Simulation summary

Task: estimate the HSE06 result for a (100)-oriented slab of ordered Cd0.6Zn0.4S (about 8 Å thick ({110} on the underlying cubic axes), with Te for the outermost S).
Answer: theoretical band-gap energy 2.02 eV

Task: estimate the r2SCAN result for HfRh6Si4 (No. 187).
Answer: lattice constant a 6.937 Å and c 3.695 Å

Task: estimate the PET-OMAD-S (machine-learned potential) result for Ir3RuW4 (No. 42).
Answer: speed of sound (shear waves, polycrystal) 2.812 km/s and elastic-constant Debye temperature T_D 381.5 K

Task: estimate the PET-OMAD-S (machine-learned potential) result for an Au3Ba2(11-20) slab (No. 166) (11.9 Å film).
Answer: surface energy per unit area 0.58 J/m²

Q: What does vdW-DF2 give for the point defect Ru_W in scheelite-type barium tungsten oxide (1 in 4) (remark: doubtful: it includes the strain energy of another functional's geometry)?
A: The substitution energy E_sub is 6.16 eV.

Q: What does PBEsol give for La3Pt2RhSn3 (No. 189)?
A: The softest optical mode frequency at q = 0 (negative if unstable) is 80.78 cm^-1.

Q: What does r2SCAN give for AgRa2ReS5O (I4mm)?
A: The mean atomic volume is 23.2 Å³/atom.

Q: What does PET-MAD-S 1.6 (machine-learned potential) give for the neutral point defect Zr_Ga in GaIrZr4 (No. 124) (24-atom cell, from the pure elements)?
A: The formation energy is 2.39 eV.

Task: estimate the r²SCAN+rVV10 result for an IrNb2Pd(1 1 0) slab (No. 123) (7.9 Å film).
Answer: surface energy per unit area 2.75 J/m²

Q: What does PBEsol give for the neutral point defect v_Zn (site 7 of 7) in CdS6Se2Zn7 (No. 1) (32-atom cell, from the pure elements)?
A: The formation energy is 3.83 eV.

Task: estimate the r2SCAN result for a CNbTa3(1 1 0) slab (No. 12) (12.5 Å film).
Answer: DOS within ~0.2 eV of E_F 0.738 states/eV per atom

Task: estimate the r2SCAN result for the point defect Li_W in β-tungsten diphosphide (1 in 12).
Answer: substitution energy E_sub 1.49 eV

Q: What does PBEsol give for a (100)-oriented slab of NSc3Si (about 9 Å thick (on the ordered crystal's own axes))?
A: The WF is 2.44 eV.

Task: estimate the LDA result for Ga3RhSn2Y3 (No. 189).
Answer: DOS within ~0.2 eV of E_F 0.343 states/eV per atom

Q: What does PBEsol give for a neutral Y vacancy in LiYPo2 (R-3m) (28-atom cell)?
A: The highest spin magnetic moment among all atomic sites is 0.077 μB.

Q: What does r2SCAN give for a neutral N vacancy in TiNbWN3 (P-6) (36-atom cell, from the pure elements)?
A: The formation energy is 4.52 eV.